Computed values

Al(NMe2)3 adsorbed on Ir(111), with a quarter layer of O in fcc hollows (2×2), undissociated, 0.98 molecules/nm²
functional: vdW-DF2
shortest Al-O bond length between adsorbate and surface: 1.85 Å

AlEt3 adsorbed on hydroxylated rutile SnO2(110), with 4.7 terminal OH and 4.7 bridging OH per nm², undissociated, 0.78 molecules/nm²
functional: r2SCAN+rVV10
remark: the gap nearly closes, so it's sensitive to the cell and method; at best metastable, as a reacted form is lower in r2SCAN+rVV10
shortest Al-O bond length between adsorbate and surface: 1.90 Å
maximum change in Al–C bond length upon adsorption: 0.041 Å

AlEt3 adsorbed on hydroxylated anatase TiO2(001), with 4.7 terminal OH per nm², coverage 0.78 per nm², intact
functional: r2SCAN+rVV10
remark: the real surface's reconstruction is left out
shortest Al-O bond length between adsorbate and surface: 1.94 Å
maximum change in Al–C bond length upon adsorption: 0.036 Å

Al(OiPr)3 adsorbed on hydroxylated α-Al2O3(0001), with 15.3 bridging OH per nm², undissociated, 0.73 molecules/nm²
functional: r2SCAN+rVV10
shortest Al-O bond length between adsorbate and surface: 1.83 Å
d_min(H···O) for O-H···O hydrogen bonds donated by the surface: 1.72 Å
maximum change in Al–O bond length upon adsorption: 0.056 Å